Relaxed structures from a DFT study of a neutral Si atom on In's site in clean InAs(001)-β2(2×4)

They can include metastable forms and reference structures, such as a clean host or a free molecule. Learned potentials proposed many of the starting structures, and made any amorphous part.

A slab (As88H24In75Si), relaxed in r2SCAN+rVV10 with the first 56 atoms held:
188
Lattice="17.2042 0 0 0 17.2042 0 0 0 30" pbc="T T F"
H 0.987 0 6
H 3.314 0 6
H 7.615 0 6
H 9.589 0 6
H 11.916 0 6
H 16.217 0 6
H 3.314 4.301 6
H 5.288 4.301 6
H 7.615 4.301 6
H 11.916 4.301 6
H 13.89 4.301 6
H 16.217 4.301 6
H 0.987 8.602 6
H 3.314 8.602 6
H 7.615 8.602 6
H 9.589 8.602 6
H 11.916 8.602 6
H 16.217 8.602 6
H 3.314 12.903 6
H 5.288 12.903 6
H 7.615 12.903 6
H 11.916 12.903 6
H 13.89 12.903 6
H 16.217 12.903 6
As 2.15 0 6.994
As 6.452 0 6.994
As 10.753 0 6.994
As 15.054 0 6.994
As 2.15 4.301 6.994
As 6.452 4.301 6.994
As 10.753 4.301 6.994
As 15.054 4.301 6.994
As 2.15 8.602 6.994
As 6.452 8.602 6.994
As 10.753 8.602 6.994
As 15.054 8.602 6.994
As 2.15 12.903 6.994
As 6.452 12.903 6.994
As 10.753 12.903 6.994
As 15.054 12.903 6.994
In 2.15 2.15 8.514
In 6.452 2.15 8.514
In 10.753 2.15 8.514
In 15.054 2.15 8.514
In 2.15 6.452 8.514
In 6.452 6.452 8.514
In 10.753 6.452 8.514
In 15.054 6.452 8.514
In 2.15 10.753 8.514
In 6.452 10.753 8.514
In 10.753 10.753 8.514
In 15.054 10.753 8.514
In 2.15 15.054 8.514
In 6.452 15.054 8.514
In 10.753 15.054 8.514
In 15.054 15.054 8.514
As 4.317 2.093 10.048
As 12.927 2.095 10.046
As 0.019 2.178 10.05
As 0.023 6.42 10.027
As 8.621 6.413 10.024
As 4.325 6.5 10.024
As 12.924 6.503 10.026
As 4.316 10.703 10.049
As 12.926 10.704 10.04
As 0.022 10.783 10.042
As 8.631 10.791 10.05
As 0.019 15.02 10.037
As 8.625 15.021 10.034
As 4.323 15.104 10.025
As 12.925 15.111 10.032
As 8.635 2.187 10.058
In 4.357 4.31 11.487
In 12.977 4.307 11.483
In 0.077 8.594 11.528
In 8.654 8.586 11.515
In 4.342 12.919 11.494
In 12.975 12.912 11.483
In 0.061 17.194 11.549
In 8.683 17.192 11.542
In 0.11 4.312 11.587
In 8.751 4.323 11.603
In 4.419 8.585 11.619
In 13.034 8.596 11.614
In 0.103 12.903 11.592
In 8.744 12.918 11.601
In 4.413 17.184 11.629
In 13.044 17.198 11.639
As 6.522 4.302 13.007
As 15.111 4.349 13.037
As 6.513 12.903 13.004
As 15.104 12.911 13.048
As 6.568 0 13.124
As 2.257 4.327 13.074
As 10.908 4.366 13.102
As 2.224 8.546 13.091
As 6.565 8.602 13.128
As 10.816 8.556 13.057
As 15.179 8.573 13.123
As 2.242 12.948 13.09
As 10.903 12.948 13.1
As 2.217 17.141 13.105
As 10.838 17.168 13.102
As 15.177 17.175 13.165
In 2.287 2.15 14.526
In 10.818 2.176 14.532
In 10.761 10.744 14.496
In 2.279 10.757 14.515
In 6.536 2.195 14.58
In 15.157 2.213 14.563
In 6.532 6.406 14.578
In 6.51 10.801 14.579
In 15.149 10.765 14.568
In 6.523 15.009 14.573
In 2.176 6.413 14.681
In 15.15 6.431 14.664
In 10.93 6.476 14.696
In 2.133 15.024 14.726
In 10.934 15.047 14.708
In 15.148 14.99 14.672
As 0.151 2.187 16.01
As 12.962 2.269 16.012
As 12.905 10.668 16.031
As 0.141 10.781 16.008
As 4.396 2.217 16.098
As 8.693 2.236 16.078
As 4.388 6.378 16.118
As 8.702 6.362 16.092
As 4.372 10.821 16.106
As 8.671 10.864 16.075
As 4.378 14.98 16.112
As 8.686 14.988 16.085
As 0.036 6.341 16.273
As 13.073 15.023 16.31
As 17.202 14.971 16.34
As 13.075 6.611 16.361
In 8.738 8.619 17.402
In 4.354 0 17.488
In 8.716 0.012 17.456
In 4.326 8.603 17.494
In 16.99 8.665 17.506
Si 13.112 8.795 17.465
In 16.999 0.127 17.594
In 13.29 0.188 17.595
In 8.65 4.29 17.746
In 13.147 12.73 17.74
In 8.617 12.933 17.74
In 17.155 4.117 17.79
In 13.223 4.218 17.797
In 4.466 4.291 17.751
In 17.08 12.691 17.802
In 4.426 12.904 17.754
As 11.089 8.663 18.782
As 2.114 0.01 18.936
As 6.547 0.009 18.896
As 10.957 0.035 18.903
As 6.568 8.613 18.855
As 2.064 8.614 18.961
As 14.874 9.283 19.034
As 10.884 4.269 19.248
As 10.853 12.956 19.237
As 15.153 0.894 19.341
As 2.268 4.284 19.299
As 15.053 11.767 19.33
As 2.218 12.882 19.304
As 15.18 3.383 19.411
As 6.567 4.286 19.421
As 6.537 12.908 19.418
In 10.322 6.613 20.281
In 10.287 10.647 20.332
In 2.919 1.982 20.437
In 10.183 1.994 20.435
In 2.92 6.606 20.402
In 2.931 10.594 20.432
In 2.889 15.205 20.408
In 10.192 15.251 20.398
In 6.553 1.887 20.737
In 6.606 6.706 20.664
In 6.595 10.499 20.685
In 6.552 15.312 20.715
As 8.758 7.371 22.188
As 8.735 9.845 22.224
As 4.479 1.217 22.35
As 4.537 7.35 22.288
As 4.537 9.828 22.313
As 4.47 15.942 22.325
As 8.632 15.961 22.335
As 8.627 1.234 22.357

A slab (As88H24In75Si, net moment 1 μB), relaxed in r2SCAN+rVV10 with the first 56 atoms held:
188
Lattice="17.2042 0 0 0 17.2042 0 0 0 30" pbc="T T F"
H 0.987 0 6
H 3.314 0 6
H 7.615 0 6
H 9.589 0 6
H 11.916 0 6
H 16.217 0 6
H 3.314 4.301 6
H 5.288 4.301 6
H 7.615 4.301 6
H 11.916 4.301 6
H 13.89 4.301 6
H 16.217 4.301 6
H 0.987 8.602 6
H 3.314 8.602 6
H 7.615 8.602 6
H 9.589 8.602 6
H 11.916 8.602 6
H 16.217 8.602 6
H 3.314 12.903 6
H 5.288 12.903 6
H 7.615 12.903 6
H 11.916 12.903 6
H 13.89 12.903 6
H 16.217 12.903 6
As 2.15 0 6.994
As 6.452 0 6.994
As 10.753 0 6.994
As 15.054 0 6.994
As 2.15 4.301 6.994
As 6.452 4.301 6.994
As 10.753 4.301 6.994
As 15.054 4.301 6.994
As 2.15 8.602 6.994
As 6.452 8.602 6.994
As 10.753 8.602 6.994
As 15.054 8.602 6.994
As 2.15 12.903 6.994
As 6.452 12.903 6.994
As 10.753 12.903 6.994
As 15.054 12.903 6.994
In 2.15 2.15 8.514
In 6.452 2.15 8.514
In 10.753 2.15 8.514
In 15.054 2.15 8.514
In 2.15 6.452 8.514
In 6.452 6.452 8.514
In 10.753 6.452 8.514
In 15.054 6.452 8.514
In 2.15 10.753 8.514
In 6.452 10.753 8.514
In 10.753 10.753 8.514
In 15.054 10.753 8.514
In 2.15 15.054 8.514
In 6.452 15.054 8.514
In 10.753 15.054 8.514
In 15.054 15.054 8.514
As 4.317 2.1 10.048
As 12.926 2.089 10.041
As 0.022 2.169 10.043
As 0.023 6.431 10.028
As 8.622 6.423 10.024
As 4.325 6.506 10.023
As 12.924 6.513 10.027
As 4.318 10.71 10.047
As 12.926 10.697 10.045
As 0.021 10.774 10.047
As 0.02 15.033 10.034
As 8.625 15.02 10.033
As 4.324 15.105 10.024
As 12.924 15.11 10.032
As 8.632 2.169 10.051
As 8.636 10.772 10.058
In 4.35 4.318 11.487
In 12.969 4.307 11.462
In 4.348 12.923 11.499
In 12.975 12.91 11.485
In 0.131 4.308 11.558
In 8.724 4.313 11.571
In 0.052 8.592 11.558
In 4.426 8.594 11.617
In 8.69 8.576 11.554
In 13.038 8.596 11.638
In 0.122 12.91 11.572
In 8.748 12.911 11.591
In 0.047 17.2 11.562
In 4.412 17.186 11.623
In 8.682 17.184 11.552
In 13.035 17.195 11.638
As 6.515 4.291 13
As 15.125 4.332 12.985
As 6.521 12.894 12.999
As 15.127 12.933 13.014
As 10.881 4.342 13.053
As 2.252 4.355 13.075
As 10.846 8.529 13.121
As 2.228 8.573 13.085
As 6.571 8.596 13.128
As 10.898 12.936 13.091
As 2.246 12.964 13.089
As 2.214 17.156 13.1
As 6.562 17.191 13.127
As 10.839 17.16 13.119
As 15.162 8.563 13.175
As 15.155 17.188 13.183
In 2.283 2.171 14.511
In 10.76 2.187 14.514
In 2.289 10.778 14.524
In 10.819 10.752 14.535
In 6.515 2.186 14.575
In 15.153 2.244 14.558
In 6.534 6.395 14.571
In 6.541 10.795 14.581
In 15.146 10.813 14.561
In 6.525 14.992 14.577
In 10.928 6.386 14.712
In 15.149 6.356 14.658
In 2.175 6.451 14.678
In 2.137 15.043 14.721
In 10.932 15.023 14.71
In 15.144 14.985 14.668
As 0.144 2.248 15.997
As 12.916 2.304 16.027
As 12.96 10.73 16.019
As 0.147 10.853 15.998
As 4.377 2.216 16.096
As 8.662 2.212 16.083
As 4.39 6.373 16.105
As 8.691 6.355 16.094
As 4.398 10.823 16.096
As 8.694 10.831 16.082
As 8.686 14.939 16.09
As 4.378 14.971 16.112
As 0.032 6.469 16.266
As 13.074 15.017 16.309
As 17.202 15.045 16.33
As 13.082 6.242 16.364
In 8.729 8.598 17.443
In 8.697 17.175 17.44
In 4.369 8.601 17.477
In 4.331 17.199 17.48
In 13.246 0.169 17.585
In 16.97 0.206 17.59
Si 13.071 4.099 17.577
In 13.319 8.677 17.64
In 17.029 8.79 17.575
In 17.109 4.235 17.705
In 4.443 4.293 17.749
In 8.667 4.281 17.734
In 13.173 12.719 17.761
In 17.113 12.776 17.787
In 4.458 12.893 17.758
In 8.637 12.883 17.762
As 2.084 0.014 18.933
As 2.131 8.616 18.924
As 6.56 8.594 18.883
As 10.97 8.608 18.884
As 10.939 17.147 18.879
As 6.53 17.199 18.882
As 14.892 3.559 19.09
As 11.02 4.241 19.105
As 15.072 1.071 19.271
As 2.208 4.288 19.283
As 15.186 9.47 19.347
As 2.247 12.887 19.29
As 10.852 12.861 19.289
As 6.564 4.281 19.405
As 15.145 11.962 19.393
As 6.55 12.881 19.438
In 10.232 1.976 20.328
In 10.243 6.551 20.301
In 2.905 1.992 20.42
In 2.897 6.601 20.394
In 2.925 10.591 20.427
In 10.192 10.563 20.423
In 2.888 15.208 20.396
In 10.18 15.168 20.398
In 6.565 1.886 20.71
In 6.567 6.683 20.694
In 6.572 10.466 20.73
In 6.552 15.304 20.708
As 4.485 1.233 22.322
As 8.671 1.258 22.282
As 4.484 7.336 22.303
As 8.681 7.278 22.267
As 8.65 9.749 22.332
As 4.49 9.816 22.335
As 4.464 15.957 22.306
As 8.638 15.988 22.309

A slab (As88H24In75Si), relaxed in r2SCAN+rVV10 with the first 56 atoms held:
188
Lattice="17.2042 0 0 0 17.2042 0 0 0 30" pbc="T T F"
H 0.987 0 6
H 3.314 0 6
H 7.615 0 6
H 9.589 0 6
H 11.916 0 6
H 16.217 0 6
H 3.314 4.301 6
H 5.288 4.301 6
H 7.615 4.301 6
H 11.916 4.301 6
H 13.89 4.301 6
H 16.217 4.301 6
H 0.987 8.602 6
H 3.314 8.602 6
H 7.615 8.602 6
H 9.589 8.602 6
H 11.916 8.602 6
H 16.217 8.602 6
H 3.314 12.903 6
H 5.288 12.903 6
H 7.615 12.903 6
H 11.916 12.903 6
H 13.89 12.903 6
H 16.217 12.903 6
As 2.15 0 6.994
As 6.452 0 6.994
As 10.753 0 6.994
As 15.054 0 6.994
As 2.15 4.301 6.994
As 6.452 4.301 6.994
As 10.753 4.301 6.994
As 15.054 4.301 6.994
As 2.15 8.602 6.994
As 6.452 8.602 6.994
As 10.753 8.602 6.994
As 15.054 8.602 6.994
As 2.15 12.903 6.994
As 6.452 12.903 6.994
As 10.753 12.903 6.994
As 15.054 12.903 6.994
In 2.15 2.15 8.514
In 6.452 2.15 8.514
In 10.753 2.15 8.514
In 15.054 2.15 8.514
In 2.15 6.452 8.514
In 6.452 6.452 8.514
In 10.753 6.452 8.514
In 15.054 6.452 8.514
In 2.15 10.753 8.514
In 6.452 10.753 8.514
In 10.753 10.753 8.514
In 15.054 10.753 8.514
In 2.15 15.054 8.514
In 6.452 15.054 8.514
In 10.753 15.054 8.514
In 15.054 15.054 8.514
As 12.925 2.091 10.04
As 0.023 2.17 10.041
As 0.024 6.426 10.026
As 8.62 6.415 10.02
As 4.326 6.504 10.02
As 12.923 6.509 10.026
As 12.926 10.7 10.039
As 0.023 10.779 10.04
As 0.022 15.027 10.024
As 8.62 15.019 10.024
As 4.325 15.107 10.023
As 12.924 15.111 10.024
As 4.331 2.132 10.072
As 8.619 2.203 10.07
As 4.329 10.683 10.066
As 8.622 10.757 10.069
In 12.981 4.307 11.469
In 4.353 4.354 11.526
In 0.049 8.596 11.538
In 4.35 12.916 11.49
In 12.976 12.913 11.476
In 0.055 17.191 11.545
In 8.679 17.19 11.531
In 0.114 4.305 11.562
In 8.746 4.347 11.613
In 8.682 8.549 11.558
In 4.415 8.556 11.646
In 13.047 8.597 11.625
In 0.117 12.911 11.569
In 8.744 12.911 11.581
In 4.416 17.196 11.618
In 13.039 17.193 11.631
As 15.124 4.326 13.003
As 6.522 12.867 12.993
As 15.123 12.935 13.004
As 6.569 0.021 13.116
As 2.241 4.335 13.08
As 10.902 4.333 13.078
As 6.529 4.471 13.12
As 2.212 8.571 13.086
As 10.837 8.569 13.087
As 2.248 12.957 13.072
As 10.892 12.954 13.071
As 2.219 17.148 13.085
As 10.83 17.147 13.085
As 6.567 8.429 13.226
As 15.172 8.575 13.155
As 15.172 17.17 13.152
In 2.264 2.148 14.515
In 10.815 2.147 14.514
In 15.14 2.205 14.548
Si 6.542 6.408 14.55
In 2.267 10.781 14.516
In 10.81 10.78 14.516
In 15.14 10.818 14.55
In 6.54 2.22 14.588
In 6.536 10.763 14.588
In 6.539 14.998 14.562
In 2.185 6.439 14.66
In 10.896 6.437 14.659
In 15.141 6.382 14.651
In 2.141 15.034 14.702
In 10.939 15.032 14.701
In 15.14 14.986 14.659
As 4.568 6.376 15.941
As 8.515 6.364 15.942
As 0.133 2.213 15.994
As 12.946 2.193 15.996
As 0.134 10.823 15.995
As 12.944 10.803 15.997
As 4.386 2.203 16.067
As 8.695 2.214 16.066
As 4.386 10.836 16.071
As 8.69 10.847 16.068
As 4.386 14.973 16.085
As 8.694 14.961 16.083
As 0.042 6.406 16.278
As 13.038 6.413 16.279
As 0.007 15.009 16.301
As 13.072 15.016 16.303
In 4.42 8.593 17.401
In 8.663 8.595 17.386
In 4.357 17.192 17.467
In 8.727 17.191 17.451
In 13.292 0.143 17.589
In 16.997 0.148 17.572
In 13.283 8.739 17.572
In 17.007 8.744 17.556
In 13.172 4.154 17.744
In 4.51 4.297 17.676
In 8.577 4.296 17.687
In 4.451 12.907 17.743
In 17.118 4.159 17.758
In 13.178 12.753 17.759
In 17.11 12.757 17.772
In 8.635 12.906 17.752
As 2.168 8.58 18.822
As 10.909 8.577 18.818
As 2.116 0.007 18.906
As 10.96 0.001 18.902
As 6.546 8.6 18.883
As 6.546 17.198 18.874
As 2.288 4.3 19.193
As 10.803 4.296 19.196
As 15.149 0.89 19.322
As 15.149 9.463 19.309
As 2.242 12.882 19.271
As 10.847 12.879 19.273
As 15.141 3.382 19.37
As 6.54 4.29 19.408
As 15.141 11.958 19.379
As 6.541 12.894 19.42
In 2.915 6.598 20.347
In 10.165 6.595 20.343
In 2.925 2.001 20.377
In 10.165 1.997 20.38
In 2.926 10.563 20.358
In 10.164 10.56 20.361
In 2.892 15.204 20.386
In 10.186 15.2 20.384
In 6.545 1.878 20.707
In 6.543 6.694 20.7
In 6.546 10.492 20.719
In 6.544 15.308 20.707
As 4.462 1.234 22.313
As 8.626 1.234 22.315
As 4.453 7.337 22.292
As 8.633 7.333 22.294
As 4.455 9.814 22.306
As 8.634 9.81 22.308
As 4.457 15.96 22.307
As 8.629 15.96 22.31

A slab (As88H24In75Si), relaxed in r2SCAN+rVV10 with the first 56 atoms held:
188
Lattice="17.2042 0 0 0 17.2042 0 0 0 30" pbc="T T F"
H 0.987 0 6
H 3.314 0 6
H 7.615 0 6
H 9.589 0 6
H 11.916 0 6
H 16.217 0 6
H 3.314 4.301 6
H 5.288 4.301 6
H 7.615 4.301 6
H 11.916 4.301 6
H 13.89 4.301 6
H 16.217 4.301 6
H 0.987 8.602 6
H 3.314 8.602 6
H 7.615 8.602 6
H 9.589 8.602 6
H 11.916 8.602 6
H 16.217 8.602 6
H 3.314 12.903 6
H 5.288 12.903 6
H 7.615 12.903 6
H 11.916 12.903 6
H 13.89 12.903 6
H 16.217 12.903 6
As 2.15 0 6.994
As 6.452 0 6.994
As 10.753 0 6.994
As 15.054 0 6.994
As 2.15 4.301 6.994
As 6.452 4.301 6.994
As 10.753 4.301 6.994
As 15.054 4.301 6.994
As 2.15 8.602 6.994
As 6.452 8.602 6.994
As 10.753 8.602 6.994
As 15.054 8.602 6.994
As 2.15 12.903 6.994
As 6.452 12.903 6.994
As 10.753 12.903 6.994
As 15.054 12.903 6.994
In 2.15 2.15 8.514
In 6.452 2.15 8.514
In 10.753 2.15 8.514
In 15.054 2.15 8.514
In 2.15 6.452 8.514
In 6.452 6.452 8.514
In 10.753 6.452 8.514
In 15.054 6.452 8.514
In 2.15 10.753 8.514
In 6.452 10.753 8.514
In 10.753 10.753 8.514
In 15.054 10.753 8.514
In 2.15 15.054 8.514
In 6.452 15.054 8.514
In 10.753 15.054 8.514
In 15.054 15.054 8.514
As 4.318 2.097 10.048
As 0.022 2.167 10.04
As 0.022 6.426 10.026
As 8.624 6.415 10.021
As 4.326 6.503 10.023
As 12.922 6.511 10.023
As 4.318 10.707 10.047
As 0.022 10.78 10.04
As 0.023 15.027 10.024
As 8.622 15.018 10.023
As 4.324 15.105 10.022
As 12.922 15.113 10.028
As 12.916 2.12 10.063
As 8.644 2.194 10.068
As 12.915 10.676 10.06
As 8.643 10.757 10.068
In 4.347 4.315 11.486
In 12.978 4.343 11.505
In 0.071 8.597 11.537
In 4.348 12.922 11.494
In 12.971 12.906 11.476
In 0.061 17.19 11.547
In 8.68 17.185 11.534
In 13.037 -0.001 11.632
In 0.133 4.302 11.558
In 8.739 4.339 11.605
In 4.414 8.589 11.617
In 8.673 8.553 11.557
In 0.124 12.912 11.57
In 8.741 12.912 11.581
In 4.413 17.184 11.624
In 13.045 8.565 11.656
As 6.518 4.285 13
As 15.137 4.314 12.999
As 6.522 12.903 12.995
As 15.125 12.942 13
As 2.252 4.34 13.076
As 2.223 8.556 13.09
As 6.564 8.611 13.125
As 10.888 12.914 13.075
As 2.248 12.953 13.082
As 2.218 17.147 13.093
As 6.569 17.193 13.117
As 10.829 17.183 13.09
As 10.887 4.497 13.178
As 10.832 8.396 13.193
As 15.187 8.589 13.15
As 15.173 17.166 13.151
In 2.277 2.155 14.514
In 10.794 2.196 14.533
In 15.153 2.197 14.549
In 6.577 6.401 14.542
In 10.796 10.729 14.535
In 2.281 10.768 14.516
In 15.153 10.83 14.548
In 6.523 2.178 14.574
Si 10.893 6.428 14.626
In 15.094 6.387 14.61
In 6.531 10.81 14.581
In 6.534 15 14.575
In 2.145 6.429 14.689
In 2.139 15.032 14.711
In 10.941 15.029 14.69
In 15.147 14.985 14.666
As 0.142 2.216 15.996
As 12.943 2.173 15.974
As 8.879 6.376 15.953
As 0.144 10.821 15.995
As 12.943 10.835 15.974
As 4.384 2.21 16.085
As 8.679 2.22 16.071
As 4.415 6.369 16.074
As 12.86 6.414 16.1
As 4.389 10.823 16.089
As 8.685 10.843 16.08
As 4.383 14.973 16.097
As 8.701 14.963 16.08
As 17.172 6.402 16.265
As 0.006 15.008 16.318
As 13.073 15.014 16.304
In 8.794 8.599 17.413
In 8.731 17.192 17.449
In 4.37 8.591 17.454
In 13.232 8.734 17.492
In 17.004 8.737 17.543
In 4.35 17.196 17.474
In 13.284 0.14 17.591
In 16.993 0.157 17.581
In 13.117 4.163 17.683
In 4.459 4.295 17.725
In 8.703 4.301 17.698
In 4.448 12.9 17.743
In 8.645 12.91 17.75
In 17.116 4.165 17.755
In 17.109 12.744 17.783
In 13.171 12.755 17.771
As 6.594 8.55 18.818
As 2.11 0.008 18.92
As 10.96 0.003 18.907
As 2.121 8.602 18.89
As 10.979 8.608 18.916
As 6.551 17.191 18.87
As 15.135 0.941 19.31
As 15.104 3.431 19.328
As 2.248 4.286 19.256
As 10.861 4.285 19.276
As 15.109 9.408 19.256
As 2.242 12.888 19.283
As 10.85 12.89 19.283
As 6.585 4.299 19.355
As 15.13 11.898 19.368
As 6.548 12.887 19.408
In 2.915 1.993 20.403
In 10.186 1.981 20.414
In 2.904 6.599 20.367
In 10.199 6.599 20.384
In 2.924 10.581 20.389
In 10.195 10.593 20.419
In 2.898 15.208 20.394
In 10.194 15.207 20.396
In 6.571 1.893 20.68
In 6.572 6.683 20.676
In 6.587 10.456 20.653
In 6.556 15.3 20.702
As 4.495 1.241 22.306
As 8.623 1.227 22.328
As 4.489 7.335 22.273
As 8.641 7.339 22.307
As 4.516 9.81 22.273
As 8.629 9.816 22.319
As 4.476 15.966 22.303
As 8.632 15.954 22.319

A slab (As88H24In75Si), relaxed in r2SCAN+rVV10 with the first 56 atoms held:
188
Lattice="17.2042 0 0 0 17.2042 0 0 0 30" pbc="T T F"
H 0.987 0 6
H 3.314 0 6
H 7.615 0 6
H 9.589 0 6
H 11.916 0 6
H 16.217 0 6
H 3.314 4.301 6
H 5.288 4.301 6
H 7.615 4.301 6
H 11.916 4.301 6
H 13.89 4.301 6
H 16.217 4.301 6
H 0.987 8.602 6
H 3.314 8.602 6
H 7.615 8.602 6
H 9.589 8.602 6
H 11.916 8.602 6
H 16.217 8.602 6
H 3.314 12.903 6
H 5.288 12.903 6
H 7.615 12.903 6
H 11.916 12.903 6
H 13.89 12.903 6
H 16.217 12.903 6
As 2.15 0 6.994
As 6.452 0 6.994
As 10.753 0 6.994
As 15.054 0 6.994
As 2.15 4.301 6.994
As 6.452 4.301 6.994
As 10.753 4.301 6.994
As 15.054 4.301 6.994
As 2.15 8.602 6.994
As 6.452 8.602 6.994
As 10.753 8.602 6.994
As 15.054 8.602 6.994
As 2.15 12.903 6.994
As 6.452 12.903 6.994
As 10.753 12.903 6.994
As 15.054 12.903 6.994
In 2.15 2.15 8.514
In 6.452 2.15 8.514
In 10.753 2.15 8.514
In 15.054 2.15 8.514
In 2.15 6.452 8.514
In 6.452 6.452 8.514
In 10.753 6.452 8.514
In 15.054 6.452 8.514
In 2.15 10.753 8.514
In 6.452 10.753 8.514
In 10.753 10.753 8.514
In 15.054 10.753 8.514
In 2.15 15.054 8.514
In 6.452 15.054 8.514
In 10.753 15.054 8.514
In 15.054 15.054 8.514
As 4.318 2.098 10.047
As 12.926 2.095 10.038
As 0.022 2.175 10.039
As 8.63 2.18 10.049
As 0.023 6.423 10.026
As 8.612 6.443 10.043
As 4.336 6.522 10.043
As 12.924 6.507 10.025
As 4.319 10.701 10.043
As 12.925 10.696 10.041
As 0.023 10.775 10.041
As 8.63 10.784 10.044
As 0.023 15.032 10.026
As 8.609 14.996 10.045
As 4.338 15.073 10.047
As 12.923 15.115 10.026
In 4.349 4.319 11.489
In 12.976 4.307 11.476
In 0.049 8.591 11.54
In 4.351 12.881 11.525
In 12.981 12.913 11.47
In 0.055 17.199 11.545
In 8.679 17.181 11.53
In 0.117 4.305 11.569
In 8.744 4.321 11.58
In 4.415 8.617 11.645
In 8.683 8.619 11.557
In 13.046 8.593 11.626
In 0.114 12.911 11.563
In 8.746 12.886 11.612
In 4.415 17.181 11.618
In 13.039 17.201 11.631
As 6.522 4.329 12.991
As 15.123 4.33 13.004
As 15.124 12.939 13.005
As 2.248 4.343 13.073
As 10.892 4.342 13.072
As 2.213 8.537 13.087
As 10.836 8.537 13.089
As 6.528 12.727 13.118
As 2.241 12.962 13.08
As 10.901 12.96 13.078
As 2.218 17.161 13.085
As 6.569 17.172 13.115
As 10.829 17.16 13.085
As 15.172 8.571 13.158
As 6.567 8.763 13.224
As 15.171 17.18 13.152
In 2.271 2.164 14.518
In 10.807 2.164 14.517
In 2.312 10.76 14.476
Si 6.542 10.786 14.544
In 10.769 10.761 14.475
In 15.141 10.816 14.546
In 6.537 2.195 14.563
In 15.14 2.213 14.553
In 6.536 6.429 14.585
In 6.541 14.975 14.586
In 2.137 6.418 14.7
In 10.943 6.416 14.699
In 15.14 6.379 14.658
In 10.947 15.049 14.697
In 15.141 14.996 14.655
In 2.134 15.05 14.699
As 4.578 10.819 15.924
As 8.506 10.833 15.924
As 0.135 2.221 15.996
As 12.943 2.202 15.997
As 0.173 10.822 15.976
As 12.908 10.804 15.978
As 4.391 2.221 16.073
As 8.687 2.234 16.07
As 8.696 6.347 16.078
As 4.382 6.358 16.083
As 4.382 14.991 16.079
As 8.701 14.98 16.079
As 0.008 6.404 16.3
As 13.071 6.412 16.302
As 0.007 15.017 16.298
As 13.073 15.025 16.299
In 4.42 8.607 17.401
In 8.662 8.607 17.382
In 4.355 0.009 17.467
In 8.726 0.011 17.451
In 13.289 0.152 17.589
In 16.998 0.157 17.573
In 13.278 8.754 17.568
In 17.009 8.758 17.55
In 4.452 4.284 17.742
In 13.168 12.753 17.74
In 4.513 12.895 17.68
In 8.578 12.896 17.69
In 13.176 4.148 17.762
In 17.112 4.152 17.775
In 8.635 4.285 17.75
In 17.123 12.756 17.753
As 10.903 8.646 18.816
As 2.17 8.651 18.822
As 2.115 0.017 18.908
As 6.545 0.004 18.874
As 10.959 0.012 18.903
As 6.546 8.604 18.882
As 2.29 12.874 19.194
As 10.802 12.87 19.199
As 15.149 0.88 19.326
As 2.244 4.29 19.271
As 10.847 4.288 19.273
As 15.149 9.481 19.294
As 15.141 3.373 19.387
As 6.541 4.281 19.417
As 15.143 11.975 19.355
As 6.542 12.886 19.412
In 2.906 6.632 20.326
In 10.172 6.629 20.323
In 2.908 15.196 20.349
In 10.17 15.193 20.347
In 2.909 1.991 20.418
In 10.181 1.988 20.42
In 2.941 10.598 20.373
In 10.147 10.594 20.376
In 6.545 1.876 20.724
In 6.542 6.689 20.696
In 6.546 10.486 20.723
In 6.544 15.307 20.691
As 4.466 1.208 22.331
As 8.623 1.211 22.333
As 4.447 7.349 22.279
As 8.639 7.345 22.284
As 4.461 9.826 22.315
As 8.628 9.821 22.319
As 4.455 15.935 22.292
As 8.632 15.938 22.296
